Relaxed structures from a DFT study of interstitial Zn at the P core of the Lomer edge dislocation in GaP (F-43m)

They can include metastable forms and reference structures, such as a clean host or a free molecule. Learned potentials proposed many of the starting structures, and made any amorphous part.

The defect in the dipole's cell (Ga280P280Zn, charge +2), relaxed in r2SCAN:
561
Lattice="19.1433 -19.3605 -1.9294 19.1434 19.3605 1.9258 0 0 15.4207" pbc="T T T"
P 21.226 -15.903 0.004
P 17.396 -15.838 0.026
Ga 23.5 -11.8 0.001
Ga 19.668 -11.74 0.009
Ga 15.908 -11.643 0.004
Ga 12.142 -11.5 0
P 25.494 -10.457 -0.002
P 21.604 -10.377 0
P 10.205 -10.253 -0.002
P 14.071 -10.252 -0.001
P 17.823 -10.326 -0.001
Ga 8.296 -6.413 -0.001
Ga 12.118 -6.409 -0.001
Ga 15.87 -6.303 -0.001
Ga 19.589 -6.215 -0.001
Ga 23.442 -6.207 -0.002
Ga 27.361 -6.14 -0.003
Ga 31.307 -6.143 -0.003
P 10.206 -5.157 -0.001
P 6.46 -5.023 -0.001
P 13.953 -5.021 -0.001
P 17.656 -4.837 -0.002
P 21.466 -4.825 -0.002
P 25.347 -4.773 -0.003
P 33.338 -4.786 -0.003
P 29.334 -4.671 -0.003
Ga 9.001 -1.192 -0.001
Ga 11.423 -1.189 -0.001
Ga 1.587 -0.781 0
Ga 5.354 -0.798 0
Ga 15.092 -0.79 -0.002
Ga 35.815 -0.786 -0.003
Ga 18.943 -0.713 -0.002
Ga 22.823 -0.67 -0.002
Ga 31.728 -0.665 -0.003
Ga 26.764 -0.58 -0.003
Ga 19.255 -17.289 0.063
P 18.8 -18.655 1.941
Ga 21.421 -14.542 1.942
P 23.418 -13.196 1.928
P 19.566 -13.125 1.928
P 15.82 -12.978 1.927
Ga 10.206 -8.96 1.926
Ga 14.065 -8.957 1.928
Ga 17.823 -8.984 1.93
Ga 21.599 -8.987 1.929
Ga 25.48 -9.027 1.926
P 8.271 -7.703 1.926
P 12.138 -7.7 1.926
P 15.945 -7.62 1.926
P 19.69 -7.585 1.926
P 23.531 -7.61 1.926
P 27.412 -7.57 1.926
Ga 10.208 -3.879 1.927
Ga 6.584 -3.718 1.927
Ga 13.838 -3.713 1.927
Ga 17.463 -3.479 1.926
Ga 21.278 -3.45 1.926
Ga 25.206 -3.377 1.925
Ga 33.457 -3.406 1.928
Ga 29.295 -3.255 1.931
P 8.452 -2.425 1.927
P 11.963 -2.427 1.927
P 4.926 -2.125 1.929
P 15.496 -2.127 1.926
P 19.282 -2.063 1.926
P 23.138 -2.032 1.926
P 31.518 -1.965 1.947
P 27.136 -1.93 1.926
Ga 7.881 1.832 1.929
Ga 12.564 1.828 1.927
Ga 3.922 2.012 1.94
Ga 16.531 2.011 1.926
Ga 20.387 2.058 1.926
Ga 24.169 2.118 1.926
Ga 27.691 2.577 1.929
Ga 30.986 2.569 1.939
P 10.212 2.983 1.927
P 6.006 3.331 1.928
P 14.428 3.329 1.927
P 18.375 3.44 1.926
P 22.191 3.491 1.926
P 25.752 3.773 1.925
P 32.923 3.792 1.933
P 29.346 4.121 1.926
Ga 8.271 7.413 1.927
Ga 12.147 7.409 1.927
Ga 16.067 7.55 1.926
Ga 19.903 7.585 1.926
Ga 23.649 7.69 1.925
Ga 27.409 7.856 1.925
P 10.207 8.878 1.927
P 14.066 8.899 1.926
P 17.966 8.969 1.926
P 21.737 9.023 1.925
P 25.479 9.1 1.925
Ga 23.69 13.048 1.925
Ga 16.107 13.137 1.926
Ga 19.972 13.131 1.926
P 18.09 14.526 1.926
P 21.902 14.522 1.926
Ga 17.592 -14.432 2.015
P 35.548 -2.061 1.951
Ga 34.435 2.11 2.041
Ga 19.194 -17.296 3.865
P 17.375 -15.875 3.864
P 21.199 -15.919 3.857
Ga 19.663 -11.752 3.863
Ga 23.499 -11.799 3.856
Ga 15.905 -11.65 3.864
Ga 12.139 -11.497 3.858
P 25.494 -10.457 3.854
P 21.599 -10.382 3.854
P 10.202 -10.25 3.855
P 14.071 -10.254 3.855
P 17.821 -10.331 3.854
Ga 8.296 -6.413 3.854
Ga 12.118 -6.409 3.854
Ga 15.87 -6.303 3.854
Ga 19.589 -6.215 3.854
Ga 23.443 -6.206 3.854
Ga 27.363 -6.138 3.855
Ga 31.311 -6.14 3.855
P 10.206 -5.157 3.854
P 6.46 -5.023 3.855
P 13.953 -5.021 3.854
P 17.656 -4.837 3.853
P 21.466 -4.825 3.853
P 25.349 -4.772 3.853
P 33.341 -4.783 3.859
P 29.337 -4.671 3.86
Ga 9.002 -1.19 3.855
Ga 11.422 -1.188 3.855
Ga 5.344 -0.792 3.858
Ga 15.092 -0.79 3.854
Ga 1.496 -0.715 3.866
Ga 18.944 -0.713 3.854
Ga 22.824 -0.67 3.854
Ga 35.883 -0.684 3.865
Ga 26.767 -0.578 3.855
Ga 31.874 -0.597 3.866
P 7.435 0.518 3.856
P 12.992 0.514 3.854
P 3.534 0.667 3.86
P 16.896 0.666 3.853
P 20.769 0.713 3.853
P 34.034 0.745 3.901
P 24.653 0.785 3.854
P 28.22 1.292 3.854
P 30.46 1.291 3.859
Ga 10.212 4.448 3.855
Ga 6.163 4.715 3.858
Ga 14.266 4.711 3.854
Ga 18.162 4.805 3.854
Ga 21.973 4.851 3.854
Ga 25.653 5.094 3.854
Ga 33.028 5.108 3.873
Ga 29.343 5.37 3.856
P 8.252 5.969 3.855
P 12.169 5.966 3.854
P 16.153 6.157 3.854
P 20.015 6.219 3.853
P 23.718 6.366 3.853
P 27.413 6.573 3.853
P 31.274 6.58 3.855
Ga 10.202 10.319 3.855
Ga 14.072 10.327 3.854
Ga 17.962 10.355 3.854
Ga 21.737 10.361 3.853
Ga 25.49 10.393 3.853
P 16.027 11.742 3.855
P 23.61 11.736 3.853
P 12.136 11.789 3.856
P 19.869 11.768 3.854
Ga 18.281 15.888 3.853
Ga 22.109 15.872 3.855
P 20.279 17.298 3.861
P 18.798 -18.649 5.781
Ga 17.593 -14.489 5.781
Ga 21.41 -14.544 5.781
P 23.413 -13.2 5.78
P 19.552 -13.135 5.781
P 15.835 -12.993 5.781
Ga 10.204 -8.958 5.782
Ga 14.064 -8.956 5.781
Ga 17.823 -8.985 5.781
Ga 21.598 -8.989 5.78
Ga 25.481 -9.026 5.781
P 8.27 -7.701 5.782
P 12.137 -7.699 5.781
P 15.945 -7.62 5.781
P 19.69 -7.586 5.781
P 23.53 -7.611 5.78
P 27.413 -7.57 5.782
Ga 10.209 -3.879 5.782
Ga 6.583 -3.717 5.783
Ga 13.838 -3.713 5.782
Ga 17.463 -3.479 5.781
Ga 21.28 -3.45 5.781
Ga 25.211 -3.375 5.781
Ga 33.475 -3.382 5.782
Ga 29.322 -3.236 5.783
P 8.453 -2.426 5.782
P 11.964 -2.427 5.782
P 4.926 -2.126 5.784
P 15.496 -2.127 5.781
P 19.283 -2.063 5.781
P 23.14 -2.032 5.781
P 35.564 -2.041 5.785
P 27.142 -1.929 5.781
P 31.539 -1.944 5.788
Ga 7.875 1.833 5.783
Ga 12.563 1.829 5.782
Ga 3.906 2.015 5.788
Ga 16.531 2.012 5.781
Ga 20.387 2.058 5.781
Ga 24.169 2.119 5.781
Ga 34.524 2.125 5.801
Ga 27.693 2.576 5.782
Ga 30.993 2.573 5.787
P 10.211 2.983 5.782
P 6 3.33 5.783
P 14.427 3.33 5.782
P 18.374 3.44 5.781
P 22.191 3.492 5.781
P 25.753 3.772 5.781
P 32.939 3.769 5.784
P 29.347 4.12 5.781
Ga 8.27 7.413 5.783
Ga 12.147 7.41 5.782
Ga 16.067 7.551 5.782
Ga 19.903 7.586 5.781
Ga 23.648 7.69 5.781
Ga 27.408 7.856 5.781
P 10.207 8.878 5.783
P 14.066 8.9 5.782
P 17.966 8.97 5.782
P 21.737 9.023 5.781
P 25.478 9.101 5.78
Ga 23.69 13.049 5.78
Ga 16.11 13.142 5.782
Ga 19.972 13.132 5.782
P 18.094 14.529 5.784
P 21.902 14.522 5.782
Ga 19.194 -17.296 7.697
P 17.375 -15.875 7.698
P 21.199 -15.919 7.704
Ga 19.663 -11.752 7.698
Ga 23.499 -11.8 7.704
Ga 15.905 -11.65 7.699
Ga 12.139 -11.497 7.705
P 25.494 -10.458 7.707
P 21.6 -10.382 7.707
P 10.202 -10.25 7.709
P 14.071 -10.254 7.708
P 17.821 -10.331 7.708
Ga 8.297 -6.413 7.71
Ga 12.118 -6.409 7.709
Ga 15.87 -6.303 7.708
Ga 19.59 -6.214 7.708
Ga 23.445 -6.206 7.707
Ga 27.367 -6.134 7.708
Ga 31.316 -6.134 7.707
P 10.206 -5.157 7.71
P 6.46 -5.023 7.71
P 13.954 -5.021 7.709
P 17.656 -4.837 7.708
P 21.467 -4.825 7.708
P 25.351 -4.771 7.707
P 33.346 -4.777 7.707
P 29.342 -4.666 7.708
Ga 9.002 -1.189 7.709
Ga 11.422 -1.188 7.71
Ga 5.34 -0.79 7.71
Ga 15.092 -0.79 7.709
Ga 1.487 -0.713 7.71
Ga 18.944 -0.713 7.708
Ga 22.824 -0.669 7.708
Ga 35.881 -0.672 7.707
Ga 26.768 -0.576 7.708
Ga 31.904 -0.583 7.707
P 7.433 0.518 7.71
P 12.992 0.515 7.709
P 3.531 0.666 7.71
P 16.896 0.666 7.708
P 20.769 0.713 7.708
P 24.653 0.785 7.708
P 34.048 0.776 7.707
P 28.223 1.292 7.708
P 30.464 1.289 7.708
Ga 10.212 4.448 7.71
Ga 6.161 4.715 7.71
Ga 14.266 4.711 7.709
Ga 18.162 4.806 7.709
Ga 21.973 4.852 7.708
Ga 25.654 5.094 7.708
Ga 33.037 5.102 7.707
Ga 29.344 5.37 7.708
P 8.251 5.969 7.71
P 12.169 5.966 7.709
P 16.153 6.157 7.709
P 20.015 6.22 7.709
P 23.719 6.366 7.708
P 27.414 6.573 7.708
P 31.279 6.574 7.707
Ga 10.203 10.32 7.71
Ga 14.073 10.329 7.709
Ga 17.963 10.357 7.709
Ga 21.736 10.361 7.708
Ga 25.489 10.394 7.708
P 16.028 11.744 7.71
P 23.61 11.736 7.708
P 12.138 11.791 7.711
P 19.87 11.768 7.709
Ga 18.284 15.901 7.712
Ga 22.105 15.876 7.711
P 20.282 17.295 7.711
Ga 17.592 -14.432 9.546
P 18.8 -18.655 9.621
Ga 21.421 -14.543 9.619
P 23.418 -13.197 9.633
P 19.566 -13.125 9.633
P 15.82 -12.977 9.635
Ga 10.206 -8.96 9.637
Ga 14.065 -8.957 9.634
Ga 17.823 -8.984 9.633
Ga 21.6 -8.986 9.632
Ga 25.481 -9.027 9.634
P 8.272 -7.703 9.638
P 12.138 -7.7 9.637
P 15.945 -7.62 9.636
P 19.69 -7.585 9.635
P 23.532 -7.61 9.634
P 27.413 -7.57 9.633
Ga 10.209 -3.878 9.637
Ga 6.583 -3.717 9.637
Ga 13.838 -3.713 9.637
Ga 17.463 -3.479 9.636
Ga 21.28 -3.45 9.635
Ga 25.211 -3.375 9.635
Ga 33.475 -3.382 9.633
Ga 29.322 -3.236 9.632
P 8.453 -2.426 9.636
P 11.964 -2.426 9.637
P 4.925 -2.126 9.637
P 15.496 -2.127 9.636
P 19.283 -2.063 9.636
P 23.14 -2.032 9.635
P 35.564 -2.041 9.629
P 27.142 -1.93 9.634
P 31.539 -1.945 9.627
Ga 7.875 1.833 9.636
Ga 12.563 1.829 9.636
Ga 3.907 2.015 9.633
Ga 16.531 2.012 9.636
Ga 20.387 2.058 9.636
Ga 24.169 2.119 9.635
Ga 34.524 2.125 9.613
Ga 27.693 2.576 9.633
Ga 30.993 2.573 9.629
P 10.211 2.983 9.637
P 6 3.33 9.636
P 14.428 3.33 9.637
P 18.374 3.44 9.636
P 22.191 3.492 9.636
P 25.753 3.772 9.635
P 32.939 3.769 9.63
P 29.347 4.12 9.634
Ga 8.271 7.413 9.636
Ga 12.147 7.41 9.637
Ga 16.067 7.551 9.637
Ga 19.903 7.586 9.636
Ga 23.648 7.691 9.635
Ga 27.408 7.857 9.635
P 10.207 8.878 9.637
P 14.067 8.9 9.637
P 17.966 8.97 9.637
P 21.737 9.024 9.636
P 25.478 9.101 9.636
Ga 23.691 13.049 9.636
Ga 16.111 13.145 9.637
Ga 19.973 13.134 9.636
P 18.094 14.529 9.636
P 21.904 14.521 9.636
Ga 19.254 -17.289 11.499
P 17.395 -15.838 11.535
Ga 35.883 -0.684 11.549
Ga 31.874 -0.597 11.548
P 34.034 0.745 11.512
Ga 33.028 5.108 11.541
P 21.226 -15.903 11.557
Ga 23.5 -11.8 11.56
Ga 19.668 -11.74 11.553
Ga 15.908 -11.643 11.559
Ga 12.142 -11.5 11.563
P 25.495 -10.458 11.562
P 21.604 -10.377 11.56
P 10.205 -10.253 11.565
P 14.071 -10.252 11.564
P 17.823 -10.326 11.563
Ga 8.296 -6.413 11.565
Ga 12.118 -6.409 11.564
Ga 15.87 -6.303 11.564
Ga 19.589 -6.215 11.563
Ga 23.443 -6.207 11.562
Ga 27.363 -6.138 11.56
Ga 31.311 -6.14 11.56
P 10.206 -5.157 11.564
P 6.46 -5.023 11.564
P 13.954 -5.021 11.564
P 17.656 -4.837 11.563
P 21.466 -4.825 11.563
P 25.349 -4.772 11.562
P 33.341 -4.783 11.556
P 29.337 -4.671 11.556
Ga 9.002 -1.19 11.563
Ga 11.422 -1.188 11.564
Ga 5.344 -0.792 11.562
Ga 15.092 -0.79 11.564
Ga 1.496 -0.715 11.554
Ga 18.944 -0.713 11.563
Ga 22.824 -0.67 11.563
Ga 26.766 -0.578 11.56
P 7.435 0.518 11.564
P 12.992 0.515 11.564
P 3.534 0.667 11.56
P 16.896 0.666 11.563
P 20.769 0.713 11.563
P 24.653 0.785 11.563
P 28.22 1.292 11.561
P 30.46 1.291 11.556
Ga 10.212 4.448 11.563
Ga 6.163 4.714 11.561
Ga 14.266 4.711 11.564
Ga 18.162 4.805 11.564
Ga 21.973 4.852 11.563
Ga 25.653 5.094 11.562
Ga 29.343 5.37 11.559
P 8.252 5.969 11.564
P 12.169 5.966 11.564
P 16.153 6.157 11.564
P 20.015 6.22 11.564
P 23.718 6.367 11.563
P 27.413 6.573 11.563
P 31.274 6.58 11.56
Ga 10.204 10.32 11.564
Ga 14.073 10.329 11.564
Ga 17.963 10.357 11.564
Ga 21.737 10.361 11.563
Ga 25.49 10.394 11.564
P 16.029 11.744 11.564
P 23.61 11.736 11.564
P 12.138 11.791 11.562
P 19.87 11.768 11.563
Ga 18.284 15.901 11.561
Ga 22.105 15.876 11.562
P 20.281 17.295 11.561
Ga 34.435 2.11 13.372
P 18.842 -18.672 13.491
Zn 17.021 -17.213 13.491
Ga 21.431 -14.542 13.491
Ga 17.627 -14.388 13.491
P 23.423 -13.196 13.491
P 19.595 -13.104 13.491
P 15.824 -12.973 13.492
Ga 10.205 -8.96 13.492
Ga 14.065 -8.956 13.492
Ga 17.824 -8.982 13.491
Ga 21.599 -8.987 13.491
Ga 25.48 -9.028 13.49
P 8.271 -7.702 13.492
P 12.138 -7.699 13.492
P 15.945 -7.62 13.492
P 19.691 -7.585 13.491
P 23.531 -7.61 13.49
P 27.412 -7.57 13.489
Ga 10.209 -3.879 13.492
Ga 6.584 -3.719 13.492
Ga 13.838 -3.713 13.492
Ga 17.463 -3.48 13.491
Ga 21.278 -3.45 13.491
Ga 25.206 -3.377 13.49
Ga 33.457 -3.406 13.487
Ga 29.295 -3.255 13.484
P 8.452 -2.426 13.491
P 11.963 -2.426 13.492
P 4.926 -2.125 13.492
P 15.496 -2.127 13.491
P 19.282 -2.063 13.491
P 35.547 -2.061 13.463
P 23.138 -2.032 13.491
P 31.519 -1.965 13.467
P 27.136 -1.931 13.489
Ga 7.881 1.832 13.49
Ga 12.564 1.828 13.492
Ga 3.922 2.012 13.48
Ga 16.531 2.012 13.491
Ga 20.387 2.058 13.491
Ga 24.169 2.118 13.49
Ga 27.69 2.577 13.486
Ga 30.986 2.57 13.476
P 10.212 2.983 13.492
P 6.006 3.331 13.491
P 14.428 3.33 13.492
P 18.375 3.44 13.492
P 22.191 3.491 13.491
P 25.751 3.773 13.49
P 32.923 3.792 13.481
P 29.346 4.121 13.489
Ga 8.271 7.413 13.491
Ga 12.147 7.41 13.492
Ga 16.067 7.551 13.492
Ga 19.903 7.585 13.491
Ga 23.649 7.69 13.491
Ga 27.409 7.856 13.49
P 10.208 8.878 13.491
P 14.066 8.9 13.492
P 17.966 8.969 13.492
P 21.737 9.023 13.491
P 25.479 9.1 13.491
Ga 23.69 13.049 13.491
Ga 16.11 13.142 13.492
Ga 19.972 13.132 13.491
P 18.094 14.529 13.489
P 21.902 14.522 13.49
P 7.437 0.519 15.42
P 12.992 0.515 15.42
P 3.547 0.676 15.421
P 16.896 0.667 15.419
P 20.769 0.713 15.419
P 24.652 0.785 15.419
P 34.052 0.8 15.417
P 28.214 1.296 15.418
P 30.455 1.304 15.418
Ga 10.213 4.448 15.42
Ga 6.167 4.713 15.42
Ga 14.267 4.711 15.42
Ga 18.163 4.805 15.419
Ga 21.974 4.851 15.419
Ga 25.655 5.094 15.418
Ga 33.041 5.103 15.418
Ga 29.346 5.368 15.418
P 8.254 5.969 15.42
P 12.169 5.966 15.42
P 16.153 6.157 15.419
P 20.016 6.219 15.419
P 23.72 6.366 15.418
P 27.417 6.572 15.418
P 31.282 6.573 15.418
Ga 10.202 10.318 15.419
Ga 14.072 10.327 15.419
Ga 17.962 10.355 15.419
Ga 21.737 10.361 15.419
Ga 25.49 10.393 15.418
P 16.027 11.742 15.418
P 23.61 11.736 15.418
P 12.136 11.789 15.418
P 19.869 11.768 15.419
Ga 18.281 15.888 15.419
Ga 22.109 15.872 15.417
P 20.279 17.298 15.411
